Computed values

Task: estimate the HSE (33% exact exchange) defect energies in mass action result for GaAs grown in a hydrogen ambient (10^−1 bar, 475 °C, anion share 0.7) with Zn at a doping level of 10^19.6 cm⁻³ and given a post-growth anneal at 475 °C.
Answer: log10 of the holes per cm³ 19.60, log10 of the compensating charge per cm³ 16.18 and supersaturation 0.0851 eV

Q: What does our DFT code (r2SCAN) give for 4H-SiC grown at T = 1750 °C with anion share 0.8 and doped with Al to 10^20.7 cm^-3?
A: The log10 of the holes per cm³ is 20.70, the acceptor level is 0.160 eV, the log10 of the solubility per cm³ is 20.20 and the supersaturation is 0.444 eV.

Q: What does HSE (33% exact exchange) defect energies in mass action give for GaSb, doped with 10^19.3 cm⁻³ Zn, grown at 525 °C with anion share 0.5?
A: The log10 of the holes per cm³ is 19.30, the log10 of the compensating charge per cm³ is 12.49 and the supersaturation is -0.482 eV.

Q: What does our DFT code (r2SCAN) give for GaP grown in a hydrogen ambient (10^−1 bar, 800 °C, anion share 0.5) with Mg at a doping level of 10^15.6 cm⁻³ and given a post-growth anneal at 475 °C?
A: The log10 of the holes per cm³ is 15.60 and the supersaturation is -0.952 eV.

Q: What does VASP (PBEsol) give for WSe2, doped with 10^20.6 cm⁻³ Ta, grown at 1000 °C with anion share 0.75?
A: The log10 of the holes per cm³ is 20.60, the log10 of the solubility per cm³ is 21.07 and the supersaturation is -0.305 eV.

Q: What does VASP (PBEsol with hybrid band edges) give for gallium-doped germanium grown at 900 °C with a dopant concentration of 10^17.9 cm⁻³?
A: The log10 of the holes per cm³ is 17.90 and the supersaturation is -1.21 eV.

Task: estimate the VASP (PBEsol with hybrid band edges) result for WS2, doped with 10^20.65 cm⁻³ Nb, grown at 1100 °C with anion share 1 and 10^−3 bar of hydrogen, annealed at 775 °C (remark: hydrogen from H2 or its compound with the anion, whichever gives it the lower chemical potential).
Answer: log10 of the holes per cm³ 20.65, acceptor level 0.186 eV, log10 of the solubility per cm³ 20.42 and supersaturation 0.160 eV

Task: estimate the VASP (PBEsol with hybrid band edges) result for Si, doped with 10^16.9 cm⁻³ Zn and 10^16 cm⁻³ P, grown at 1100 °C with 10^−2 bar of hydrogen, annealed at 675 °C.
Answer: log10 of the holes per cm³ 16.61 and supersaturation 0.0359 eV

Task: estimate the VASP (PBEsol with hybrid band edges) result for MoTe2:Ta (N_Ta = 10^18.5 cm⁻³, T_growth = 475 °C, anion share = 0.6).
Answer: log10 of the holes per cm³ 18.07, log10 of the solubility per cm³ 20.41 and supersaturation -0.536 eV

Task: estimate the VASP (PBEsol with hybrid band edges) result for AlSb:Zn (N_Zn = 10^20.7 cm⁻³, T_growth = 700 °C, anion share = 0.6).
Answer: log10 of the holes per cm³ 19.77, acceptor level 0.0335 eV and supersaturation 0.200 eV

Task: estimate the HSE (33% exact exchange) defect energies in mass action result for GaSb–AlSb mixed crystal with 12% AlSb and Zn impurities at a density of 10^18.85 cm⁻³ (growth conditions: 550 °C, anion share 0).
Answer: log10 of the holes per cm³ 18.85, log10 of the compensating charge per cm³ 12.68, log10 of the solubility per cm³ 19.73 and supersaturation -0.318 eV

Task: estimate the HSE (33% exact exchange) defect energies in mass action result for SnSe grown in a hydrogen ambient (10^−2 bar, 380 °C, anion share 1) with Na at a doping level of 10^19.03 cm⁻³ and given a post-growth anneal at 250 °C.
Answer: log10 of the holes per cm³ 19.04, log10 of the compensating charge per cm³ 14.04, log10 of the solubility per cm³ 19.16 and supersaturation -0.0342 eV

Q: What does VASP (PBEsol) give for ZnSe grown in a hydrogen ambient (10^0 bar, 650 °C, anion share 1) with Li at a doping level of 10^17.7 cm⁻³?
A: The log10 of the holes per cm³ is 17.55, the log10 of the compensating charge per cm³ is 13.58 and the supersaturation is -0.711 eV.

Q: What does VASP (PBEsol with hybrid band edges) give for GaSe grown in a hydrogen ambient (10^−2 bar, 900 °C, anion share 1) with Cd at a doping level of 10^17.7 cm⁻³ and given a post-growth anneal at 575 °C?
A: The log10 of the holes per cm³ is 16.43, the acceptor level is 0.177 eV, the log10 of the solubility per cm³ is 17.95 and the supersaturation is -0.107 eV.

Q: What does HSE (25% exact exchange in Si, 33% in Ge) defect energies with mass action give for silicon containing 10^20 gallium atoms per cm³, grown in a 10^−2 bar hydrogen atmosphere at 1200 °C and then heat-treated at 375 °C?
A: The log10 of the holes per cm³ is 20.00, the log10 of the solubility per cm³ is 20.06 and the supersaturation is -0.0361 eV.

Task: estimate the VASP (PBEsol) result for MoTe2, doped with 10^15.8 cm⁻³ Sb, grown at 800 °C with anion share 0.
Answer: log10 of the holes per cm³ 15.78 and supersaturation -0.927 eV

Q: What does VASP (PBEsol with hybrid band edges) give for SiGe grown at 700 °C with 5% Ge and Ga doping of 10^18.5 cm⁻³?
A: The log10 of the holes per cm³ is 18.35, the acceptor level is 0.0413 eV, the log10 of the solubility per cm³ is 19.01 and the supersaturation is -0.195 eV.

Task: estimate the VASP (PBEsol) result for MoS2 with 20% WS2, doped with 10^20.26 cm⁻³ Nb, grown at 1100 °C with anion share 0.9.
Answer: log10 of the holes per cm³ 20.26, acceptor level 0.100 eV, log10 of the solubility per cm³ 21.00 and supersaturation -0.540 eV

Task: estimate the DFT code (r2SCAN) result for beryllium-doped c-BN grown at 1100 °C (anion share 0.5) with a doping level of 10^19.5 cm⁻³.
Answer: log10 of the holes per cm³ 18.99, acceptor level 0.174 eV, log10 of the compensating charge per cm³ 16.19 and supersaturation 0.985 eV

Q: What does our DFT code (r2SCAN) give for AlSb–AlAs mixed crystal with 40% AlAs and Be impurities at a density of 10^19 cm⁻³ (growth conditions: 800 °C, anion share 0.5)?
A: The log10 of the holes per cm³ is 19.00, the log10 of the solubility per cm³ is 19.62 and the supersaturation is -0.269 eV.

Q: What does VASP (PBEsol with hybrid band edges) give for Ge with 5% Si, doped with 10^20.15 cm⁻³ Ga, grown at 900 °C?
A: The log10 of the holes per cm³ is 20.15, the log10 of the compensating charge per cm³ is 14.64 and the supersaturation is -0.346 eV.

Task: estimate the VASP (PBEsol with hybrid band edges) result for BAs, doped with 10^17.4 cm⁻³ Be, grown at 830 °C with anion share 0.8.
Answer: log10 of the holes per cm³ 17.31, acceptor level 0.0474 eV, log10 of the solubility per cm³ 19.04 and supersaturation -0.710 eV

Task: estimate the DFT code (r2SCAN) result for MoS2 grown in a hydrogen ambient (10^−3.5 bar, 900 °C, anion share 0.4) with Nb at a doping level of 10^19.4 cm⁻³ and given a post-growth anneal at 425 °C (remark: hydrogen from H2 or its compound with the anion, whichever gives it the lower chemical potential).
Answer: log10 of the holes per cm³ 18.90, log10 of the solubility per cm³ 20.45 and supersaturation -0.592 eV

Q: What does HSE (33% exact exchange) defect energies in mass action give for Tl-doped SnS (10^16.3 cm⁻³) grown at 400 °C with an anion share of 1?
A: The log10 of the holes per cm³ is 18.69, the log10 of the compensating charge per cm³ is 12.04 and the supersaturation is -0.511 eV.